{"compound": "ZrTiSiGe", "space_group": "Pmm2", "method": "LAK", "near-Fermi-level density of states (DOS, window half-width ≈ 0.2 eV) [states/eV per atom]": 0.356}
{"compound": "Al3TiO6", "space_group": "No. 146", "system": "+2.25% biaxial strain in the (0001) plane, other dimensions held", "method": "PBEsol", "near-Fermi-level density of states (DOS, window half-width ≈ 0.2 eV) [states/eV per atom]": 0.507, "spin polarization near E_F [%]": 100, "largest on-site spin moment [μB]": 0.775, "strain-induced change in total energy [meV atom⁻¹]": 15.63, "half-trace of the in-plane stress tensor (compression negative) [GPa]": 12.03}
{"compound": "InTi", "space_group": "No. 123", "system": "+1.5% uniaxial strain along [100]", "method": "PBEsol", "near-Fermi-level density of states (DOS, window half-width ≈ 0.2 eV) [states/eV per atom]": 0.789, "average v_F [10⁵ m/s]": 3.721, "strain-induced change in total energy [meV atom⁻¹]": 1.539, "uniaxial normal stress (compression negative) [GPa]": 2.229}
{"compound": "Hf2Ti3C2N3", "space_group": "No. 44", "method": "LAK", "near-Fermi-level density of states (DOS, window half-width ≈ 0.2 eV) [states/eV per atom]": 0.324}
{"compound": "Ni4PdCoFe2", "space_group": "No. 47", "system": "-2.25% uniaxial strain along [010], other dimensions held", "method": "PBEsol", "near-Fermi-level density of states (DOS, window half-width ≈ 0.2 eV) [states/eV per atom]": 0.690, "spin polarization near E_F [%]": -57.38, "largest on-site spin moment [μB]": 2.814, "strain-induced change in total energy [meV atom⁻¹]": 5.962, "uniaxial normal stress (compression negative) [GPa]": -7.776}
{"compound": "Co4ZrCaSi4", "space_group": "No. 12", "system": "-0.75% uniaxial strain along [010]", "method": "PBEsol", "remark": "doubtful: the average over energy may be far from the value at the Fermi level itself, and can even change the other way", "near-Fermi-level density of states (DOS, window half-width ≈ 0.2 eV) [states/eV per atom]": 0.545}
{"compound": "Ir3PtGeSi3", "space_group": "No. 6", "system": "+0.8% uniaxial strain along [010]", "method": "PBEsol", "near-Fermi-level density of states (DOS, window half-width ≈ 0.2 eV) [states/eV per atom]": 0.275, "strain-induced change in total energy [meV atom⁻¹]": 0.487, "uniaxial normal stress (compression negative) [GPa]": 1.131}
{"compound": "Zr2Al", "space_group": "I4/mcm", "system": "+1% biaxial strain in the (001) plane, other dimensions held", "method": "PBEsol", "near-Fermi-level density of states (DOS, window half-width ≈ 0.2 eV) [states/eV per atom]": 1.124, "strain-induced change in total energy [meV atom⁻¹]": 2.551, "half-trace of the in-plane stress tensor (compression negative) [GPa]": 2.179}
{"compound": "α-MoB2", "space_group": "P6/mmm", "system": "+2.25% shear strain between [0001] and [11-20]", "method": "WC", "near-Fermi-level density of states (DOS, window half-width ≈ 0.2 eV) [states/eV per atom]": 0.495, "average v_F [10⁵ m/s]": 6.372}
{"compound": "SmHfSi", "space_group": "I4/mmm", "system": "at 4 GPa", "method": "PBE", "near-Fermi-level density of states (DOS, window half-width ≈ 0.2 eV) [states/eV per atom]": 2.933, "spin polarization near E_F [%]": 76.77, "largest on-site spin moment [μB]": 5.662}
{"compound": "breithauptite (nickel antimonide)", "space_group": "No. 194", "method": "PBE", "near-Fermi-level density of states (DOS, window half-width ≈ 0.2 eV) [states/eV per atom]": 0.610, "average v_F [10⁵ m/s]": 5.783}
{"compound": "tantalum disulfide", "system": "2D slab, -1.2% biaxial strain in its plane", "method": "PBE", "near-Fermi-level density of states (DOS, window half-width ≈ 0.2 eV) [states/eV per atom]": 0.730, "strain-induced change in total energy [meV atom⁻¹]": 4.664, "average in-plane stress σ_2D (+ tensile, − compressive) [N/m]": -2.070}
{"compound": "B2 PdZr", "space_group": "No. 221", "method": "r²SCAN", "near-Fermi-level density of states (DOS, window half-width ≈ 0.2 eV) [states/eV per atom]": 1.085, "average v_F [10⁵ m/s]": 5.100}
{"compound": "TaFeTe4", "space_group": "No. 10", "method": "rev-vdW-DF2", "near-Fermi-level density of states (DOS, window half-width ≈ 0.2 eV) [states/eV per atom]": 0.515, "spin polarization near E_F [%]": -33.65, "largest on-site spin moment [μB]": 0.752}
{"compound": "δ-AuSn", "space_group": "P63/mmc", "system": "+3% shear strain between [0001] and [11-20]", "method": "WC", "near-Fermi-level density of states (DOS, window half-width ≈ 0.2 eV) [states/eV per atom]": 0.323, "average v_F [10⁵ m/s]": 11.29}
{"compound": "δ′-niobium nitride", "system": "+2.4% biaxial strain in the (0001) plane, other dimensions held", "method": "PBEsol", "near-Fermi-level density of states (DOS, window half-width ≈ 0.2 eV) [states/eV per atom]": 0.236, "average v_F [10⁵ m/s]": 4.616, "strain-induced change in total energy [meV atom⁻¹]": 29.36, "half-trace of the in-plane stress tensor (compression negative) [GPa]": 18.07}
{"compound": "Pd", "space_group": "Fm-3m", "system": "+2% biaxial strain in the (001) plane", "method": "LDA", "near-Fermi-level density of states (DOS, window half-width ≈ 0.2 eV) [states/eV per atom]": 2.094, "average v_F [10⁵ m/s]": 3.003}
{"compound": "germanium", "space_group": "No. 206", "system": "at 4 GPa", "method": "revPBE", "near-Fermi-level density of states (DOS, window half-width ≈ 0.2 eV) [states/eV per atom]": 0.179}
{"compound": "AlPtRhFe", "space_group": "No. 47", "system": "at 1.5 GPa", "method": "optB88-vdW", "near-Fermi-level density of states (DOS, window half-width ≈ 0.2 eV) [states/eV per atom]": 0.798, "average v_F [10⁵ m/s]": 2.815, "spin polarization near E_F [%]": -73.41, "largest on-site spin moment [μB]": 3.009}
{"compound": "HgRh2Cd4Si", "space_group": "No. 160", "method": "PBE", "near-Fermi-level density of states (DOS, window half-width ≈ 0.2 eV) [states/eV per atom]": 0.377}
{"compound": "Ni3CoGe2Si2", "space_group": "No. 6", "system": "+4.5% biaxial strain in the (001) plane", "method": "PBEsol", "near-Fermi-level density of states (DOS, window half-width ≈ 0.2 eV) [states/eV per atom]": 0.350, "strain-induced change in total energy [meV atom⁻¹]": 38.97, "half-trace of the in-plane stress tensor (compression negative) [GPa]": 9.923}
{"compound": "Mg3Y", "space_group": "No. 225", "system": "at 3 GPa", "method": "r²SCAN", "near-Fermi-level density of states (DOS, window half-width ≈ 0.2 eV) [states/eV per atom]": 0.399, "average v_F [10⁵ m/s]": 7.072}
{"compound": "SnTi3", "space_group": "No. 225", "method": "PBEsol", "near-Fermi-level density of states (DOS, window half-width ≈ 0.2 eV) [states/eV per atom]": 1.020, "average v_F [10⁵ m/s]": 1.979, "spin polarization near E_F [%]": -28.54, "largest on-site spin moment [μB]": 0.803}
{"compound": "Ga2CdSiO6", "space_group": "No. 187", "method": "r2SCAN+D3(BJ)", "near-Fermi-level density of states (DOS, window half-width ≈ 0.2 eV) [states/eV per atom]": 0.055}
{"compound": "Bi4SbO4Br", "space_group": "No. 12", "method": "PBE+D3(BJ)", "near-Fermi-level density of states (DOS, window half-width ≈ 0.2 eV) [states/eV per atom]": 0.079}
{"compound": "CsCl-type RuTi", "system": "at 4.5 GPa", "method": "PBE", "near-Fermi-level density of states (DOS, window half-width ≈ 0.2 eV) [states/eV per atom]": 0.257, "average v_F [10⁵ m/s]": 7.242}
{"compound": "MnTa", "space_group": "Cmmm", "method": "r²SCAN", "near-Fermi-level density of states (DOS, window half-width ≈ 0.2 eV) [states/eV per atom]": 0.945, "average v_F [10⁵ m/s]": 4.844, "spin polarization near E_F [%]": 6.73, "largest on-site spin moment [μB]": 1.585}
{"compound": "Ti2Zr", "space_group": "No. 191", "system": "+1.5% biaxial strain in the (0001) plane, other dimensions held", "method": "r²SCAN", "near-Fermi-level density of states (DOS, window half-width ≈ 0.2 eV) [states/eV per atom]": 0.942, "average v_F [10⁵ m/s]": 2.335, "strain-induced change in total energy [meV atom⁻¹]": 6.334, "half-trace of the in-plane stress tensor (compression negative) [GPa]": 3.711}
{"compound": "Sr2VNbO6", "space_group": "P4/mmm", "method": "PBEsol", "near-Fermi-level density of states (DOS, window half-width ≈ 0.2 eV) [states/eV per atom]": 0.305, "spin polarization near E_F [%]": 44.34, "largest on-site spin moment [μB]": 1.144}
{"compound": "NiPtCo6", "space_group": "No. 123", "method": "LDA", "near-Fermi-level density of states (DOS, window half-width ≈ 0.2 eV) [states/eV per atom]": 1.176, "spin polarization near E_F [%]": -62.92, "largest on-site spin moment [μB]": 1.695}
{"compound": "MnAuSrAs2", "space_group": "No. 119", "method": "LAK", "near-Fermi-level density of states (DOS, window half-width ≈ 0.2 eV) [states/eV per atom]": 0.254, "spin polarization near E_F [%]": 61.04, "largest on-site spin moment [μB]": 4.120}
{"compound": "VGaC2", "space_group": "No. 156", "system": "+3% uniaxial strain along [0001]", "method": "r²SCAN", "remark": "doubtful: it relaxed to a cell whose proportions differ from the given one's by over 8%", "near-Fermi-level density of states (DOS, window half-width ≈ 0.2 eV) [states/eV per atom]": 0.243, "strain-induced change in total energy [meV atom⁻¹]": 3.479, "uniaxial normal stress (compression negative) [GPa]": 3.200}